[DFT (PBEsol)] CaCu2SiS4 (I-42m): C13 = 64.51 GPa, C33 = 60.82 GPa, C44 = 24.69 GPa, Poisson's ratio νH in the Hill approximation = 0.392, polycrystalline P-wave velocity = 5.088 km s⁻¹, aggregate shear-wave velocity VS = 2.144 km s⁻¹